Calculated properties

rhombohedral CdCN2 (space group R-3m), biaxially strained by +1% in the (0001) plane, cell otherwise fixed
functional: r2SCAN
remark: without LO-TO splitting
maximum zone-center phonon frequency (no LO-TO splitting): 2026 cm⁻¹

tetragonal CuHg2InSe4 (space group I-4)
functional: r2SCAN
lattice parameter a: 6.019 Å
unit-cell parameter c: 11.90 Å
crystal density: 6.899 g/cm^3
⟨d_NN⟩: 2.505 Å
minimum first-shell coordination distance d_min of Hg: 2.688 Å
distance from Hg to its farthest first-shell neighbor: 2.690 Å